Simulation summary

crystal; symmetry; functional; remark; mixing enthalpy with respect to F-43m Cr4AgZnTe8 and F-43m Cr4AgZnSe8 [meV per atom]
rhombohedral Cr4AgZnTe2Se6; R3m; HSE06 hybrid DFT; doubtful: it includes the strain energy of another functional's geometry; 15.73